When Zr4Co4Bi3Sb in P-43m is calculated with rSCAN (remark: doubtful: it includes the strain energy of another functional's geometry), the enthalpy of mixing ΔH_mix from the F-43m end members ZrCoBi and ZrCoSb is 2.420 meV per atom.